Simulation summary

RbLiMgO<sub>2</sub> (space group C2/m) | r²SCAN | distance to the next valence band 0.00 eV